Computed values

Compound & Space group & Functional & Remark & Net moment [μB per atom] \\
\hline
Zn24Be3S26 & Cm, monoclinic & r2SCAN & - & 0.00 \\
Ag5Cd3MnAlGe2Te6Se6 & P1 & r²SCAN+rVV10 & the magnetic order is undecided & 0.21 \\
Cu16Mg7PtSi8Se24S8 & Cm, monoclinic & r²SCANh & - & 0.00 \\
NiPd3Cu2In2 & Fmmm, orthorhombic & r2SCAN & - & 0.00 \\
MgIn2S4 & Fd-3m, cubic & r²SCAN+rVV10 & - & 0.00 \\
WFe2Be & Fm-3m, cubic & r2SCAN & the magnetic order is undecided & 0.00 \\
Ni2NbIn & Fm-3m, cubic & r2SCAN & - & 0.00 \\
HfMo2O8 & P63/m & r2SCAN & - & 0.00 \\
Ag3Ti2S6 & R-3, rhombohedral & r²SCAN+rVV10 & - & 0.00 \\
AgCuZnSiSe4 & I-4, tetragonal & HSE06 & - & 0.00 \\
BeGa23Nb5PO48 & Cm, monoclinic & r2SCAN & the magnetic order is undecided & 0.01 \\
SrCa2Al6C6 & P-3m1, trigonal & r2SCAN & - & 0.00 \\
Ba4Ge3O10 & P2/c, monoclinic & r2SCAN & - & 0.00 \\
W2O5 & P-1 & r2SCAN & - & 0.00 \\
Cu2NiTiO4 & P2/c, monoclinic & r²SCAN+U & - & 0.00 \\
BaLaBiBeS5 & P212121, orthorhombic & r²SCAN+rVV10 & - & 0.00 \\
Pt4B & P-3m1, trigonal & r2SCAN & the magnetic order is undecided & 0.11 \\
Ge2Sb2Te3 & R-3m, rhombohedral & r²SCAN+rVV10 & - & 0.00 \\
PbCu2O4 & P4/mnc, tetragonal & r²SCAN+U & - & 0.00 \\
MgIn4SnTe4I3Br & P3m1, trigonal & r2SCAN & - & 0.00 \\
Ni2TlP2 & I4/mmm, tetragonal & r2SCAN & - & 0.00 \\
Ca15Ti15Ru2O48 & P1, triclinic & r2SCAN & - & 0.00 \\
TiMoN2 & Pnma & PBEsol & - & 0.00 \\
GeMo2O6 & P42/mnm, tetragonal & r2SCAN & - & 0.00 \\